amorphous SiO2 with 4.1 OH per nm², reaction O-[C3H9Si]* + LaCp3 → O-La(C5H5)2* + [C3H9Si]C5H5 (LaCp3 = tris(cyclopentadienyl)lanthanum) at a full inhibitor layer of (dimethylamino)trimethylsilane (bound by SiMe3(NMe2) + H* → SiC3H9* + C2H7N; 2.8 per nm²), 1.45 nm² cell by optB88-vdW//r2SCAN+rVV10 (remark: not checked against measurements; a higher saddle may lie on the way; from a constrained structure, not a true saddle; one patch of a glass that a learned potential made; the slab has a lower form; the true top may be higher) -> TS energy relative to separated reactants 1.40 eV